amorphous InGaZnO4 cooled from the melt at 3 K/ps, O atom (bonded to 2 In and 1 Ga at 1.84 to 2.16 Å), pristine, quenched model 2; r2SCAN with semicore states (remark: such values missed their lab check; a learned potential made the glass); nuclear quadrupole coupling constant C_Q of ¹⁷O: 4.82 MHz